First-principles data

Sn3PdIr2Sc3 (space group P-62m)
functional: r2SCAN
per-atom electron population of the occupied Sn(5s) states: 1.4
occupied Sn 5s band centre relative to EF: -8.25 eV
per-atom electron population of the occupied Sn(5p) states: 3.0
occupied Sn 5p band centre relative to EF: -3.43 eV

BaSnO2 (space group P21/c)
functional: r2SCAN
per-atom electron population of the occupied O(2p) states: 5.1
DOS-weighted average of E − E_VBM over occupied O 2p states: -3.06 eV

NaRb3Cs4Cl8 (space group R-3m)
functional: r2SCAN+rVV10
per-atom electron population of the occupied Cs(5p) states: 6.0
DOS-weighted average of E − E_VBM over occupied Cs 5p states: -5.92 eV
per-atom electron population of the occupied Rb(4p) states: 6.0
DOS-weighted average of E − E_VBM over occupied Rb 4p states: -8.11 eV
per-atom electron population of the occupied Cl(3p) states: 5.8
DOS-weighted average of E − E_VBM over occupied Cl 3p states: -0.35 eV

Mg12InGa6 (space group R-3)
functional: r2SCAN
per-atom electron population of the occupied Ga(4p) states: 3.0
occupied Ga 4p band centre relative to EF: -2.88 eV

In2IrSc8 (space group Immm)
functional: r2SCAN
per-atom electron population of the occupied In(5p) states: 3.0
occupied In 5p band centre relative to EF: -2.05 eV

Ba2YFeO5 (space group P21/c)
functional: r2SCAN+U
per-atom electron population of the occupied O(2p) states: 5.2
DOS-weighted average of E − E_VBM over occupied O 2p states: -1.78 eV

C13H15O4P (space group P21)
functional: r2SCAN+rVV10
per-atom electron population of the occupied O(2p) states: 4.8
DOS-weighted average of E − E_VBM over occupied O 2p states: -4.66 eV

RuNb2B2 (space group P4/mbm)
functional: r2SCAN
per-atom electron population of the occupied Nb(4d) states: 4.0
occupied Nb 4d band centre relative to EF: -3.55 eV
per-atom electron population of the occupied Ru(4d) states: 7.1
occupied Ru 4d band centre relative to EF: -3.43 eV
per-atom electron population of the occupied B(2p) states: 2.5
occupied B 2p band centre relative to EF: -4.13 eV

Y4MgNi (space group F-43m)
functional: r2SCAN
per-atom electron population of the occupied Y(4d) states: 2.2
occupied Y 4d band centre relative to EF: -1.24 eV
per-atom electron population of the occupied Ni(3d) states: 8.9
occupied Ni 3d band centre relative to EF: -2.04 eV

Pr3WO6Cl3 (space group P63/m)
functional: r2SCAN
per-atom electron population of the occupied Cl(3p) states: 5.4
DOS-weighted average of E − E_VBM over occupied Cl 3p states: -1.73 eV

KFr4F5 (space group I4/m)
functional: r2SCAN
per-atom electron population of the occupied K(3p) states: 6.0
DOS-weighted average of E − E_VBM over occupied K 3p states: -10.56 eV
per-atom electron population of the occupied F(2p) states: 5.8
DOS-weighted average of E − E_VBM over occupied F 2p states: -0.59 eV

Nd2W2O13Te2 (space group P-1)
functional: r2SCAN
per-atom electron population of the occupied Te(5p) states: 1.9
DOS-weighted average of E − E_VBM over occupied Te 5p states: -3.93 eV
per-atom electron population of the occupied O(2p) states: 4.9
DOS-weighted average of E − E_VBM over occupied O 2p states: -2.43 eV

CsUNb2O8 (space group P-3m1)
functional: r2SCAN+U
per-atom electron population of the occupied Cs(5p) states: 6.0
DOS-weighted average of E − E_VBM over occupied Cs 5p states: -6.66 eV
per-atom electron population of the occupied U(6d) states: 1.5
DOS-weighted average of E − E_VBM over occupied U 6d states: -3.92 eV
per-atom electron population of the occupied U(5f) states: 2.5
DOS-weighted average of E − E_VBM over occupied U 5f states: -1.65 eV

C14H10N4O6S (space group P-1)
functional: r2SCAN+rVV10
per-atom electron population of the occupied C(2p) states: 2.7
DOS-weighted average of E − E_VBM over occupied C 2p states: -5.55 eV
per-atom electron population of the occupied H(1s) states: 0.6
DOS-weighted average of E − E_VBM over occupied H 1s states: -5.84 eV
per-atom electron population of the occupied O(2p) states: 4.4
DOS-weighted average of E − E_VBM over occupied O 2p states: -3.64 eV

GaAg2Mg (space group P4/mmm)
functional: r2SCAN
per-atom electron population of the occupied Ag(4d) states: 9.8
occupied Ag 4d band centre relative to EF: -5.45 eV
per-atom electron population of the occupied Ga(4s) states: 1.5
occupied Ga 4s band centre relative to EF: -6.03 eV
per-atom electron population of the occupied Ga(4p) states: 2.6
occupied Ga 4p band centre relative to EF: -3.38 eV

Na3CmV2O8 (space group P21/c)
functional: r2SCAN
per-atom electron population of the occupied O(2p) states: 4.9
DOS-weighted average of E − E_VBM over occupied O 2p states: -2.63 eV

ordered Ga1.5Al0.5Br3 (space group Cmc21)
functional: r2SCAN+rVV10
per-atom electron population of the occupied Ga(4s) states: 1.9
DOS-weighted average of E − E_VBM over occupied Ga 4s states: -2.93 eV
per-atom electron population of the occupied Ga(4p) states: 0.9
per-atom electron population of the occupied Al(3p) states: 1.6
per-atom electron population of the occupied Br(4p) states: 5.3
DOS-weighted average of E − E_VBM over occupied Br 4p states: -2.42 eV

Cu4Ni (space group R-3m)
functional: r2SCAN
per-atom electron population of the occupied Ni(3d) states: 8.9
occupied Ni 3d band centre relative to EF: -1.73 eV
per-atom electron population of the occupied Cu(3d) states: 9.8
occupied Cu 3d band centre relative to EF: -3.03 eV

C38H34N6O2 (space group P-1)
functional: r2SCAN+rVV10
per-atom electron population of the occupied N(2p) states: 3.3
DOS-weighted average of E − E_VBM over occupied N 2p states: -5.06 eV

RuPbF7 (space group P-1)
functional: r2SCAN+rVV10
per-atom electron population of the occupied F(2p) states: 5.5
DOS-weighted average of E − E_VBM over occupied F 2p states: -3.00 eV

Au2BiP2 (space group C2/m)
functional: r2SCAN
per-atom electron population of the occupied P(3p) states: 3.6
DOS-weighted average of E − E_VBM over occupied P 3p states: -4.09 eV

Bi2AgBa2 (space group C2/m)
functional: r2SCAN+rVV10
per-atom electron population of the occupied Ba(5p) states: 6.0
occupied Ba 5p band centre relative to EF: -14.24 eV
per-atom electron population of the occupied Ag(4d) states: 9.9
occupied Ag 4d band centre relative to EF: -5.23 eV
per-atom electron population of the occupied Bi(6s) states: 1.8
occupied Bi 6s band centre relative to EF: -10.72 eV

BiSn3Pt4La2 (space group P-4m2)
functional: r2SCAN
per-atom electron population of the occupied La(5d) states: 2.0
occupied La 5d band centre relative to EF: -2.42 eV
per-atom electron population of the occupied La(4f) states: 0.2
occupied La 4f band centre relative to EF: -1.83 eV
per-atom electron population of the occupied Pt(5d) states: 9.0
occupied Pt 5d band centre relative to EF: -3.46 eV

Cm5Tc2O12 (space group C2/m)
functional: r2SCAN
Cm 6d orbital occupancy per atom: 1.2
ε_6d − E_VBM (Cm, occupied states): -3.73 eV
Cm 5f orbital occupancy per atom: 7.1
ε_5f − E_VBM (Cm, occupied states): -1.33 eV
per-atom electron population of the occupied Tc(4d) states: 4.8
DOS-weighted average of E − E_VBM over occupied Tc 4d states: -4.10 eV